Fe_6/SiO2(101) (α-cristobalite, 2.4 OSiMe3 nm⁻², 2.4 OH nm⁻²), lowest-energy geometry found, no chemical reaction with the support | r2SCAN+rVV10 (remark: this method missed its lab check; may include a change of the surface itself; an atom lies within the surface; rests on an intact structure that is metastable against reacting with the surface) | formation energy per atom with respect to bulk metal: 2.26 eV | cohesive energy per atom of the adsorbed cluster, including its bonding to the surface, vs. free atoms (positive = bound): 2.63 eV | ΔE of fission into supported clusters of size 4 and 2: 3.71 eV | ΔE of fission into supported clusters of size 3 and 3: 4.43 eV